DFT results

compound; symmetry; functional; ΔHf [eV per atom]
tetragonal SrSbH; P4/nmm, No. 129; r²SCAN+rVV10; -0.68
orthorhombic Ti5ON4; Immm, No. 71; DFT-r2SCAN; -2.08
monoclinic CuTe2Br; P2_1/c, No. 14; r²SCAN+rVV10; -0.24
orthorhombic NaInSnO4; Pnma, No. 62; DFT-r2SCAN; -1.86
tetragonal LaIr2B2C; I4/mmm, No. 139; DFT-r2SCAN; -0.64
orthorhombic NbBeH; Cmcm, No. 63; DFT-r2SCAN; -0.36
NaCdSb; F-43m; DFT-r2SCAN; -0.39
cubic ZnIr2Se4; Fd-3m, No. 227; r²SCAN+rVV10; -0.47
trigonal Tc2RuC; P-3m1, No. 164; DFT-r2SCAN; -0.04
Hf3Cl10; P-1; r²SCAN+rVV10; -2.07
monoclinic Tl3InMo2O8; C2, No. 5; r²SCAN+rVV10; -1.65
KCaF3; R3c; DFT-PBEsol; -3.46
orthorhombic Cs2SrHgSb2; Pmc2_1, No. 26; r²SCAN+rVV10; -0.72
cubic TaRh3H; Pm-3m, No. 221; DFT-r2SCAN; -0.50
hexagonal TiReSi; P-62m, No. 189; DFT-r2SCAN; -0.79
tetragonal SrPt3As; P4mm, No. 99; DFT-PBE; -0.70